Calculated properties

When the (010) face of SrYCuS3 (strontium yttrium copper sulfide) (space group P21/m, monoclinic) (d_slab = 3.9 Å) is calculated with HSE06, the computed band gap E_g is 3.04 eV.

When Zr6AlGa2N3 (zirconium aluminum gallium nitride) (space group C2/m, monoclinic) is calculated with HSEsol, the computed band gap E_g is 0.00 eV.

When alpha-SnSe (space group Pnma) is calculated with r2SCAN+rVV10, the computed band gap E_g is 0.85 eV. In experiments on it, the band gap is 0.9 eV (Pnma, indirect).

When the (010) surface of CaAg3Ga3 (space group P21/m) (6.5 Å film) is calculated with HSE06, the computed band gap E_g is 0.00 eV.

We ran HSE06 on the (10-10) face of Sc2HfB6 (scandium hafnium boride) (space group P6/mmm, hexagonal) (d_slab = 9.4 Å) and found that its computed band gap E_g is 0.00 eV.

When In6N5As (space group P31m, trigonal) is calculated with HSE12, the computed band gap E_g is 0.64 eV.

We ran PBEsol on a film, in (110) orientation, of AgIn5 intermetallic (thickness of about 9 Å, with substitution of the outermost In by Ga) and found that its computed band gap E_g is 0.00 eV.

When RuIrS4 (ruthenium iridium sulfide) (space group P21/c, monoclinic) is calculated with r²SCAN, the computed band gap E_g is 0.00 eV.